First-principles data

| crystal | symmetry | case | method | remark | result |
|---|---|---|---|---|---|
| iridium (Ir) | Fm3̄m, no. 225 | interstitial H atom, most stable site, H taken from H2 gas | r2SCAN+rVV10 on rescaled r2SCAN geometries | - | heat of solution without zero-point correction 1.04 eV; solution energy including r2SCAN zero-point energy 0.99 eV |
| a-Ga-Zn-O (cation ratio Ga:Zn = 1:1) | - | O atom (bonded to 1 Ga and 3 Zn; 3.04 Å from the defect) at interstitial H (charge -1; as H on metal; nearest metals Zn at 1.7 Å, Zn at 1.9 Å, Zn at 2.3 Å, Zn at 2.8 Å and Zn at 3.0 Å) | LAK on r2SCAN geometries | such values missed their lab check; a learned potential made the glass; usually not the lowest form at this charge; includes a lasting rearrangement of the glass | oxygen-17 quadrupolar coupling C_Q -2.69 MHz |
| fcc Cu(100) under a thin melt-quenched SiC layer | - | layer of 45 atoms per nm², mean of 2 samples, 102 Å² surface cell | DFT-r2SCAN | a learned potential made the layer | average Cu–C bond length between deposited atoms and the substrate 2.22 Å; average Cu–Si bond length between deposited atoms and the substrate 2.46 Å |
| zinc-blende SiC (3C, F-43m) with 3.12% N substitution on the C sublattice (1.5×10²¹ dopants/cm³) | - | periodic array of neutral dopants, at the undoped r2SCAN lattice, no spin-orbit coupling | HSE06 on r2SCAN geometries | not checked against measurements | penetration of the Fermi level into the conduction band of the impurity-free host with as many electrons in a uniform positive background 0.668 eV |